formula  system  method  remark  result
Ru(0001) slab with an ordered (2×2) overlayer of O adatoms in threefold hcp positions (¼ monolayer)  Cl atom (bonded to 3 Ru of the surface) of the adsorbed product of the step MoO2Cl2 → MoO2Cl* + Cl*, at a coverage of 0.99/nm²  RPBE ΔSCF on r2SCAN+rVV10 geometries  its lab check passed, but had no case like this; the product may have lower forms  E_B(Cl 2p3/2) (E_F = 0, calibrated to one experimental line) 198.63 eV
bare Mo(110)  Cl atom (bonded to 3 Mo of the surface; one of 3 alike) of reacted InCl3 (split into In (on Mo) and 3 × Cl (on Mo)), coverage 0.89 per nm²  PBEsol ΔSCF on r2SCAN+rVV10 geometries  its lab check passed, but had no case like this; other products may be lower  E_B(Cl 2p3/2) (E_F = 0, calibrated to one experimental line) 199.42 eV
Si(100)-(2×1), with one H on each dimer atom  Cl atom (in Cl2HMoO; bonded to Mo; one of 2 alike) of reacted MoO2Cl2 (split into Cl2HMoO (with H from the slab, on Si) and O (on Si)), coverage 0.85 per nm²  PBEsol ΔSCF on r2SCAN+rVV10 geometries  its lab check passed, but had no case like this; other products may be lower; less sure, as electrons probably drifted into a level that the hole pulls down  Cl 2p3/2 core-level binding energy (CLBE, from the surface's pre-adsorption vacuum level, aligned to one measured peak) 203.71 eV
0.25 ML O(fcc)/Ir(111)-(2×2)  Cl atom (bonded to Si, and to Ir of the surface) of intact adsorbed Si2Cl6, at a coverage of 0.98/nm²  PBEsol ΔSCF on r2SCAN+rVV10 geometries  its lab check passed, but had no case like this; at best metastable, as a reacted form is lower  E_B(Cl 2p3/2) (E_F = 0, calibrated to one experimental line) 199.53 eV
bare (0001) surface of α-Al2O3  Cl atom (in Cl4Nb; bonded to Nb; one of 2 alike) of reacted NbCl5 (split into Cl4Nb (on Al and O) and Cl (on Al)), at a coverage of 0.73/nm²  PBEsol ΔSCF on r2SCAN+rVV10 geometries  its lab check passed, but had no case like this; other products may be lower  Cl 2p3/2 core-level binding energy (CLBE, from the surface's pre-adsorption vacuum level, aligned to one measured peak) 203.61 eV
OH-terminated m-HfO2(-111) (terminal OH: 2.3 nm⁻², bridging OH: 2.3 nm⁻²)  Cl atom (bonded to Hf, and to Hf of the surface; accepting an H bond from O; one of 2 alike) of intact adsorbed HfCl4, at a coverage of 0.76/nm²  r2SCAN ΔSCF on r2SCAN+rVV10 geometries  its lab check passed, but had no case like this; partly dissociated, with a bond stretched by over 18%; at best metastable, as a reacted form is lower; a bond of the surface opens  Cl 2p3/2 core-level binding energy (CLBE, from the surface's pre-adsorption vacuum level, aligned to one measured peak) 203.74 eV
α-cristobalite SiO2(101) with 4.9 single silanols per nm²  Cl atom (in C3H7Cl3MoO; bonded to Mo; accepting an H bond from O; one of 3 alike) of the adsorbed product of the step O-MoCl4* + iPrOH → O-MoCl3(OiPr)* + HCl (earlier: MoCl5 binds at O-H and loses Cl as HCl), coverage 0.61 per nm²  PBEsol ΔSCF on r2SCAN+rVV10 geometries  its lab check passed, but had no case like this; the product may have lower forms  Cl 2p3/2 core-level binding energy (CLBE, from the surface's pre-adsorption vacuum level, aligned to one measured peak) 204.42 eV
pristine (010) facet of Pnma NiSi (smallest lattice constant b)  Cl atom (bonded to Zr, and to 2 Ni of the surface) of intact adsorbed ZrCl4, at a coverage of 0.89/nm²  RPBE ΔSCF on r2SCAN+rVV10 geometries  its lab check passed, but had no case like this; the thin slab distorts; the surface is metastable, as it has a lower form; a bond of the surface opens  E_B(Cl 2p3/2) (E_F = 0, calibrated to one experimental line) 199.23 eV